With DFT (r2SCAN), we obtain for Sc on Ga's site in β-Ga2O3 (C2/m) (charge 0, on the Ga site with 6 O at 1.94 to 2.07 Å) (remark: such values missed their lab check, which had only other elements) a mean initial-state Ga 2p binding energy shift of 2 atoms at 3.1 Å from the defect centre, relative to the pristine crystal of -0.01 eV, a mean initial-state Ga 2p binding energy shift of 2 atoms at 3.2 Å from the defect centre, relative to the pristine crystal of -0.02 eV, a mean initial-state Ga 2p binding energy shift of 3 atoms at 3.3 Å from the defect centre, relative to the pristine crystal of 0.00 eV, a Ga 2p initial-state CLS (binding-energy scale, perfect-crystal reference) of one atom at a distance of 3.4 Å from the defect centre of -0.02 eV and a Ga 2p initial-state CLS (binding-energy scale, perfect-crystal reference) of one atom at a distance of 4.6 Å from the defect centre of 0.04 eV. Calculations on B on Ga's site in wurtzite GaN (P63mc) (charge 0) with DFT (r2SCAN) (remark: such values missed their lab check, which had only other elements) yield a mean initial-state Ga 2p binding energy shift of 12 atoms at 3.1 Å from the defect centre, relative to the pristine crystal of 0.07 eV.